[r²SCAN+U] BaFe2O4 (P6322): net magnetization = 0.0 μB per atom
[r²SCAN] NbS (niobium monosulfide) (P-6m2): bulk modulus = 189 GPa
[r²SCAN] strontium gadolinium bismuth oxide Sr4GdBiO8 (P2/m): bismuth 6p occupation number per atom = 1.2, Bi 6p-band center vs. VBM (occupied states) = -4.69 eV, oxygen 2p occupation number per atom = 5.1, O 2p-band center vs. VBM (occupied states) = -1.93 eV
[r²SCAN+rVV10] silver gold bromide AgAuBr2 (C2/m): average Bader charge of Ag = 0.49 e, average Bader charge of Au = 0.12 e, average Bader charge of Br = -0.31 e